Within HSE06 on r²SCAN geometries, a Ga atom (bonded to 4 O; 2.48 Å from the defect) at interstitial H (charge -1; as a hydroxyl; nearest metals Ga at 2.5 Å, Ga at 2.7 Å, In at 2.7 Å, Zn at 2.7 Å and Ga at 2.8 Å) in non-crystalline InGaZnO4 (remark: such values missed their lab check; a learned potential made the glass; it may ionize in a larger cell; metals trap two of the electrons, and in HSE06 such forms are almost never as stable as charge +1; includes a lasting rearrangement of the glass) is found to have a ⁷¹Ga quadrupole coupling constant (C_Q) of 19.1 MHz.

Within HSE06 on r²SCAN geometries, a Ga atom (bonded to 4 O; 3.48 Å from the defect) at interstitial H (charge -1; as H on metal; nearest metals Zn at 1.5 Å, Ga at 2.1 Å, In at 3.3 Å, Zn at 3.4 Å and Ga at 3.5 Å) in amorphous phase of In-Ga-Zn-O with 1:2:1 cation stoichiometry (remark: such values missed their lab check; a learned potential made the glass; usually not the lowest form at this charge; includes a lasting rearrangement of the glass) is found to have a ⁷¹Ga quadrupole coupling constant (C_Q) of 27.4 MHz.

A Ga atom (bonded to 4 O; 4.00 Å from the defect) at an O vacancy holding one H (charge -1; as H on metal; the missing O was bonded to 1 In and 2 Ga; nearest metals Ga at 1.9 Å, Ga at 2.0 Å, In at 2.2 Å, In at 3.1 Å and Ga at 3.2 Å) in In-Ga-O in the amorphous phase (In:Ga at. ratio 1:1) was studied in HSE06 on r²SCAN geometries (remark: such values missed their lab check; a learned potential made the glass; it may ionize in a larger cell; metals trap two of the electrons, and in HSE06 such forms are almost never as stable as charge +1), where its ⁷¹Ga quadrupole coupling constant (C_Q) equals 29.7 MHz.

Within LAK on r²SCAN geometries, a Ga atom (bonded to 4 O and 1 H; to 5 O without the defect; 1.94 Å from the defect) at an O vacancy holding one H (charge -1; as H on metal; the missing O was bonded to 3 Ga; nearest metals Ga at 1.9 Å, Ga at 1.9 Å, Ga at 2.3 Å, Zn at 3.2 Å and Ga at 3.3 Å) in Ga-Zn-O in the amorphous phase (Ga:Zn at. ratio 2:1) (remark: such values missed their lab check; a learned potential made the glass; metals trap two of the electrons, and in HSE06 such forms are almost never as stable as charge +1) is found to have a ⁷¹Ga quadrupole coupling constant (C_Q) of 27.1 MHz.

Within HSE06 on r²SCAN geometries, a Ga atom (bonded to 4 O; 2.91 Å from the defect) at interstitial H (charge -1; as H on metal; nearest metals Ga at 1.5 Å, Ga at 2.9 Å, Ga at 2.9 Å, Ga at 3.0 Å and Ga at 3.0 Å) in non-crystalline Ga2O3 (remark: such values missed their lab check; a learned potential made the glass; usually not the lowest form at this charge; includes a lasting rearrangement of the glass) is found to have a ⁷¹Ga quadrupole coupling constant (C_Q) of -17.7 MHz.

A Ga atom (bonded to 4 O; 3.84 Å from the defect) at interstitial H (charge -1; as H on metal; nearest metals In at 1.8 Å, In at 2.2 Å, Ga at 2.6 Å, In at 2.8 Å and In at 3.4 Å) in amorphous phase of In-Ga-Zn-O with 3:1:1 cation stoichiometry was studied in LAK on r²SCAN geometries (remark: such values missed their lab check; a learned potential made the glass; usually not the lowest form at this charge; includes a lasting rearrangement of the glass), where its ⁷¹Ga quadrupole coupling constant (C_Q) equals 19.4 MHz.

A Ga atom (bonded to 6 O; 3.97 Å from the defect) at an O vacancy holding two H (charge 0; as two H on metals; the missing O was bonded to 4 In; nearest metals In at 1.9 Å, In at 2.4 Å, In at 2.6 Å, In at 3.5 Å and In at 3.6 Å) in amorphous In-Ga-Zn oxide (In:Ga:Zn = 2:1:1) was studied in LAK on r²SCAN geometries (remark: such values missed their lab check; a learned potential made the glass; includes a lasting rearrangement of the glass; the sign means little, as η is near 1), where its ⁷¹Ga quadrupole coupling constant (C_Q) equals 6.8 MHz.

Within LAK on r²SCAN geometries, a Ga atom (bonded to 5 O; 3.74 Å from the defect) at an O vacancy (charge +2; the missing O was bonded to 3 Ga; nearest metals Ga at 1.9 Å, Ga at 1.9 Å, Ga at 2.4 Å, Zn at 2.7 Å and Zn at 3.1 Å) in amorphous In-Ga-Zn oxide (In:Ga:Zn = 1:3:2) (remark: such values missed their lab check; a learned potential made the glass) is found to have a ⁷¹Ga quadrupole coupling constant (C_Q) of 12.9 MHz.

Within r²SCAN with semicore states, a Ga atom (bonded to 4 O at 1.83 to 1.91 Å) in amorphous phase of In-Ga-Zn-O with 2:2:1 cation stoichiometry (non-defective cell, melt-quench realization 1) (remark: such values missed their lab check; a learned potential made the glass) is found to have a ⁷¹Ga quadrupole coupling constant (C_Q) of 17.5 MHz.

Within HSE06 on r²SCAN geometries, a Ga atom (neighbours O at 1.83, 1.83 and 1.86 Å; H at 1.63 Å; nearest metal Zn at 3.02 Å; 1.63 Å from the defect) at an O vacancy holding one H (charge +1; as H on metal; the missing O was bonded to 1 Ga and 2 Zn; nearest metals Ga at 1.8 Å, Zn at 1.9 Å, Zn at 2.3 Å, Zn at 2.6 Å and Ga at 3.3 Å) in amorphous phase of In-Ga-Zn-O with 1:3:6 cation stoichiometry (remark: such values missed their lab check; a learned potential made the glass) is found to have a ⁷¹Ga quadrupole coupling constant (C_Q) of -8.0 MHz and an asymmetry ηQ of the quadrupole coupling tensor of 0.30.